{"formula": "interstitial H in amorphous InGaZnO4", "xc": "HISS", "remark": "a learned potential made the glass; not checked against measurements; some of its traps are shallow in r2SCAN, and may ionise in a larger cell", "σ[E(OH + 2 adjacent trapped e⁻) − E(hydride)] across sites for q = -1 [eV]": 0.52}